DFT results

La2TiVN5 (space group Cmc21) was studied in r2SCAN, where its 5d-projected electron count per La site in the occupied bands equals 1.4, its normalized first moment of the occupied La 5d projected density of states about the VBM equals -2.48 eV, its 4f-projected electron count per La site in the occupied bands equals 0.2, its normalized first moment of the occupied La 4f projected density of states about the VBM equals -1.56 eV, its 3d-projected electron count per Ti site in the occupied bands equals 2.2 and its normalized first moment of the occupied Ti 3d projected density of states about the VBM equals -2.35 eV.
CaPa2MoO8 (space group Cmmm) was studied in r2SCAN, where its magnitude of the Mo quadrupole coupling constant equals 3.89 MHz and its highest NQR transition frequency for Mo equals 1.09 MHz.
Within r2SCAN, MoFe₂Ni (space group No. 119) is found to have a compression modulus of 201 GPa.
Within r2SCAN, La₃Rh₄Ge₄ (space group No. 71) is found to have an elastic constant C11 of 160 GPa, an elastic constant C12 of 87.0 GPa, an elastic constant C13 of 76.0 GPa, an elastic constant C22 of 186 GPa, an elastic constant C23 of 110 GPa and an elastic constant C33 of 187 GPa.
Within r²SCAN+rVV10, C9H12Cl2N4 (space group P-1) is found to have a bandgap pressure coefficient α_P of -96.4 meV/GPa, a calculated volumetric deformation potential of the energy gap of 1.28 eV, a calculated dE_g^dir/d ln V of 1.29 eV and a bulk modulus −V(∂P/∂V) of 13.3 GPa.
ScNbCu (space group No. 129) was studied in r2SCAN, where its modulus of rigidity equals 41.8 GPa, its Young's modulus equals 110 GPa, its Poisson's ratio equals 0.32, its mass density equals 6.39 g/cm³, its bulk modulus −V(∂P/∂V) equals 103 GPa and its universal anisotropy index A^U equals 0.78.
Within r2SCAN, Lu₂ZnO₄ (space group No. 227) is found to have a m*_DOS (electrons) of 0.33 m_0, an effective density of states in the conduction band at room temperature of 4.8e+18 cm^-3, an energy of the next conduction band above the lowest one of 1.76 eV, an effective mass of holes of 2.0 m_0, a DOS effective mass m*_DOS (holes) of 4.4 m_0 and a N_v at room temperature of 2.3e+20 cm^-3.
Zr₉Zn₄O₃ (space group No. 194) was studied in r2SCAN, where its cell volume per atom equals 17 Å^3/atom.
Within r2SCAN, Ca₂CuAu (space group No. 38) is found to have a DOS at the Fermi level of 0.55 per eV per atom.
Within r2SCAN, Pd₈Au (space group No. 139) is found to have a calculated band gap including spin-orbit coupling of 0.00 eV.
KNaCeBr₆ (space group No. 102) was studied in r²SCAN+rVV10, where its formation energy equals -1.8 eV per atom.
Y₆CSe₃S₂ (space group No. 12) was studied in r2SCAN, where its Y 4d projected DOS at the Fermi level (states/eV per Y atom) equals 0.56, its C 2p projected DOS at the Fermi level (states/eV per C atom) equals 0.070, its Se 4p projected DOS at the Fermi level (states/eV per Se atom) equals 0.069 and its S 3p projected DOS at the Fermi level (states/eV per S atom) equals 0.046.
Within r2SCAN, Ca₂YbSbO₆ (space group No. 7) is found to have a m(Yb) of 0.93 μB.
BaCoIn4 (space group Pmma) was studied in r2SCAN, where its cell volume per atom equals 25 Å^3/atom.
Within r²SCAN+rVV10, C₁₂H₂₃Al₂NO (space group No. 2) is found to have a convex hull distance ΔE_hull of 229 meV per atom, a cohesion energy of 4.33 eV per atom and a mass density of 1.18 g/cm³.
Within HSE06, YbMnSi2O7 (space group C2) is found to have a largest sphere-integrated Mn moment magnitude of 3.35 μB and a largest sphere-integrated Yb moment magnitude of 0.99 μB.